1. monoclinic BaSrCd2F8 (barium strontium cadmium fluoride) (#8): SevenNet-l3i5 (machine-learned potential) (remark: doubtful: the cell and its end members may not have kept one structure) formation energy referenced to the Cmc21 phases of BaCdF4 and SrCdF4 4.155 meV atom⁻¹